First-principles data

Compound	Symmetry	System	Functional	Remark	Result
HfF4(100)	-	ligand transfer F* + TiCl4 → Cl* + TiFCl3, which hands Cl to a top Hf atom (originally bonded to 6 F; already with 2 Cl in place of as many F), 1.52 nm² cell	rev-vdW-DF2//r²SCAN+rVV10	not checked against measurements; other bonds change too	reaction energy (from the separated reactants to the separated products) 0.68 eV; reaction energy (from the separated reactants to the adsorbed products, before desorption) -0.17 eV; desorption energy of the gaseous product 0.86 eV
freestanding (010)-oriented antipolar Pbca ZrO₂ thin film with a thickness of 6 cation layers	-	indexed on a 10.1 × 5.3 × 5.1 Å cell, at +1.5% biaxial strain, bare	LDA on r²SCAN+rVV10 geometries	not checked against measurements; it may have no barrier to the lower form; only metastable	surface energy (mean of both faces, relative to the equally strained crystal) 1.7 J/m²; energy relative to the bulk monoclinic (P21/c) phase without strain 524.7 meV per cation; magnitude of the difference between its faces' vacuum levels 0.00 eV
the gas-phase protolysis TaH3Cp2 + HCl → TaH3CpCl + CpH	-	-	transition-state theory with Eckart tunneling on ωB97M-V//ωB97X-D3(BJ)	this method missed its lab check on rates	log10 of the reaction probability per collision (100 °C, high-pressure limit) -27.0; log10 of the reaction probability per collision (200 °C, high-pressure limit) -22.0; log10 of the reaction probability per collision (300 °C, high-pressure limit) -18.8; log10 of the reaction probability per collision (400 °C, high-pressure limit) -16.5
one Pd solute atom at a top-plane substitutional site of the Rh(211) stepped surface	-	-	RPBE on rescaled rev-vdW-DF2 geometries	the same calculation in rev-vdW-DF2 missed its lab check on pure metals	substitution energy (Pd taken from solid Pd, Rh returned to solid Rh) -0.41 eV; segregation energy (from the like site 4.5 Å deep, negative if this site is favored) -0.72 eV
non-crystalline InGaZnO₄ formed by cooling at 270 kelvin per picosecond	-	O atom (of a hydroxyl; neighbours Zn at 2.05 Å (which has 4 O), In at 2.22 Å (5 O), In at 2.25 Å (6 O); H at 0.966 Å; 0.97 Å from the defect) at interstitial H (charge +1; as a hydroxyl; nearest metals Zn at 2.5 Å, In at 2.8 Å, In at 2.8 Å, Ga at 3.0 Å and In at 3.1 Å)	LAK with a full core hole on r²SCAN geometries	such values missed their lab check; a learned potential made the glass	shift of the onset of the O K-edge absorption (relative to the same atom without the defect) 2.51 eV; shift of the centroid of the O K-edge absorption (relative to the same atom without the defect) 0.90 eV
amorphous In-Ga-Zn oxide (In:Ga:Zn = 2:1:2)	-	O atom (bonded to 3 In and 1 Zn; 3.26 Å from the defect) at an O vacancy holding one H (charge +1; as H on metal; the missing O was bonded to 1 Ga and 3 Zn; nearest metals Zn at 2.0 Å, Zn at 2.2 Å, Ga at 2.3 Å, Zn at 2.7 Å and Zn at 3.3 Å)	LAK on r²SCAN geometries	such values missed their lab check; a learned potential made the glass	quadrupole coupling C_Q of ¹⁷O -1.85 MHz
uncoated rutile-phase TiO₂(110)	-	ordered monolayer of the carboxylic acid C7H5F9O2 (R-COOH → RCOO* + H*, R = 1H,1H,2H,2H-perfluorohexyl, H* on a surface anion)	BEEF-vdW on rev-vdW-DF2 geometries	this kind of calculation missed its lab check; sensitive to the slab's thickness; at one density or more, protons moved, so the layer isn't quite the equation's product	packing density with the lowest energy per molecule (out of 2.09, 2.61 and 3.49) 2.09 molecules/nm²
W(110) (clean surface)	-	C atom (bonded to 2 C and N, and to W of the surface; C-C 1.42 to 1.46 Å, C-N 1.44 Å, C-surface W 2.43 Å) of intact adsorbed benzotriazole, coverage 0.88 per nm²	PBEsol ΔSCF on r²SCAN+rVV10 geometries	its lab check passed, but had no case like this	core-level C 1s binding energy (from the Fermi level, calibrated to one measured line) 285.92 eV
cleavage by HF of the Si–N bond of Si(SiH₃)(NH₂)₂–NHSiH₃, a silicon-rich silicon nitride cluster, in aqueous medium	-	3 further explicit waters, etchant at 1 mol/L, associative path	ωB97M-V/C-PCM//B3LYP-D4	this method missed its lab check	Gibbs energy of the first transition state relative to the separated reactants (Si-F forms, 25 °C) 13.2 kJ/mol
unpassivated (0001) face of hexagonal La₂O₃	-	ordered monolayer of the carboxylic acid C11H5F17O2 (R-COOH → RCOO* + H*, R = 1H,1H,2H,2H-perfluorodecyl, H* on a surface anion), 3.74 molecules per nm², 2 per cell	optB88-vdW on rev-vdW-DF2 geometries	not checked against measurements; includes a rearrangement of the surface	reaction energy per molecule (from the uncoated surface and the gas, negative if favourable) -3.22 eV
initially bare Si0.5Ge0.5(100), with buckled dimers (p(2×2)), after adsorbing 4.9 H per nm²	-	removal of one surface atom as SiH(g), 1.23 nm² cell	HSE06//r²SCAN+rVV10	not checked against measurements; an upper bound; one random arrangement of the alloy	removal energy (at the easiest site found, with any ligands taken from the surface) 6.19 eV
amorphous HfO2 on amorphous InGa3Zn2O8	-	O atom (bonded to 1 H at 0.97 Å and 1 Ga at 1.88 Å with an angle of 107°; bonded to the added H; 6.2 Å into the amorphous InGa3Zn2O8 from the interface) at an O vacancy with added 2 H (charge +4; 6.2 Å into the amorphous InGa3Zn2O8 from the interface) in a stack	r²SCAN ΔSCF on HSE06 geometries	atoms' shifts narrowly missed their lab check; one small model of the interface; includes a wider rearrangement of the stack; atoms move off their sites; the passivant doesn't stay bonded at the defect	core-level O 1s binding-energy shift (relative to the mean line inside the amorphous InGa3Zn2O8 without the defect) 1.21 eV
amorphous mixed oxide of indium, gallium and zinc in the atomic proportions 1:1:4	-	O atom (bonded to 1 Ga and 2 Zn at 1.86 to 1.95 Å), defect-free, quenched sample 5	LAK on r²SCAN geometries	such values missed their lab check; a learned potential made the glass	quadrupole coupling C_Q of ¹⁷O 5.33 MHz
α-quartz silicon dioxide	P3₂21	Ge_{Si}–Naᵢ complex, net spin 1 μB at charge 0 and 0 μB at charge -1, in a metastable form at charge 0	r²SCAN + one-dimensional multiphonon theory with HSE06 coupling	it has rearranged away from the named sites; one charge is never the lowest (negative U); from an extrapolated curve; other routes probably dominate; such values missed their lab check badly, and real capture can be far faster	direct multiphonon capture cross-section at 300 K (hole capture at charge -1) 2.6e-20 cm²
amorphous In-Ga oxide (In:Ga = 1:5)	-	O atom (bonded to 3 In and 1 Ga; 3.10 Å from the defect) at interstitial H (charge +1; as a hydroxyl; nearest metals Ga at 2.3 Å, In at 2.4 Å, Ga at 2.5 Å, In at 2.7 Å and Ga at 2.8 Å)	r2SCAN meta-GGA	such values missed their lab check; a learned potential made the glass	quadrupole coupling C_Q of ¹⁷O -2.23 MHz; field-gradient asymmetry η 0.48
gaseous AsMe2(NEtMe)	-	name: (ethylmethylamino)dimethylarsine	binary-encounter-Bethe (BEB) theory on G0W0 levels//ωB97X-D3(BJ)	not checked against measurements	electron energy at the peak of the ionization cross section 70 eV
AlAs	F-43m	under a constant hydrostatic tension of 2 GPa, in shear on (111) along [11-2], other stresses relaxed, stress and strain counted from the hydrostatic state	r2SCAN meta-GGA	-	strain enthalpy (at 42% shear strain) 301.2 meV/atom; strain enthalpy (at 45.5% shear strain) 339.8 meV/atom; strain enthalpy (at 49% shear strain) 377.4 meV/atom; strain enthalpy (at 52.5% shear strain) 412.3 meV/atom
wurtzite GaN	P63mc	Al on Ga's site next to Li on Ga's site, charge 0, spin 1, about C1 symmetry, nucleus: N with 3 Ga at 1.89 to 1.91 Å and 1 Li at 1.92 Å, 3.4 Å from the atom with the most spin	r²SCAN on HSE06 geometries	-	quadrupole coupling eQVzz/h of ¹⁴N -1.58 MHz; net spin on the atom (in its Voronoi cell) 0.096 electrons
Ru (ruthenium metal)	P6₃/mmc	(0001) cleavage through a layer of substitutional Ag on Ru sites, 3.95 Ag per nm² or 1 per 4 primitive cells of the plane, neutral cell, cut between atomic planes 2.13 Å apart	r²SCAN+rVV10 on r²SCAN geometries	the same calculation in r2SCAN missed its lab check	change in the relaxed work of separation per Ag atom (its segregation energy from the crystal to the new surface, negative if it embrittles) -1.76 eV; relative change in the relaxed work of separation (from the pure crystal's) -17.1 %
CaO in the rock-salt structure with Sr occupying 1 of the 16 Ca sites in the cell	-	stress-free, space group Im-3m, pseudocubic axes a ≤ b ≤ c, single domain at 0 K and fixed strain	r²SCAN+rVV10 with PBEsol's Born charges and ε∞	this method missed its lab check	mean static permittivity 14.8; static permittivity along a 14.8; static permittivity along b 14.8; static permittivity along c 14.8
AuAl₂ (purple gold)	Fm-3m	vacancy-mediated Na diffusion, on Al's site, paired with a vacancy of Al	PBEsol on r²SCAN geometries	the same calculation in r2SCAN missed its lab check	activation energy of diffusion at a fixed vacancy concentration 0.71 eV
MoN (molybdenum mononitride)	Pnma	Inᵢ center	optB86b-vdW on r²SCAN geometries	not checked against measurements; the perfect host can distort, which makes this less sure; it pushes an atom of Mo off its site	solution energy (against bulk In) 10.95 eV
indium aluminum arsenide In₃AlAs₄	P-43m	K_{In} center, an ordered alloy, in the growth that favours it most, with chemical potentials relative to the elements of -1.23 eV for K and -0.61 eV for In	r²SCAN+rVV10 with HSE06 band edges	not converged with the cell's size; not checked against measurements	formation energy with Fermi level at valence band top (charge 0) 3.24 eV; formation energy with Fermi level at valence band top (charge -2) 4.57 eV
Al(111) (clean surface)	-	C atom (in C8H13Pt; bonded to 3 C and Pt) of the adsorbed product of the step Pt(MeCp)Me3 → Pt(MeCp)Me2* + Me*, coverage 0.91 per nm²	r²SCAN ΔSCF on r²SCAN+rVV10 geometries	not checked against measurements; the product may have lower forms	initial-state part of the C 1s shift (relative to C bonded to 3 C and Pt in gaseous Pt(MeCp)Me3, after adding the adsorbate-free surface's work function) 0.22 eV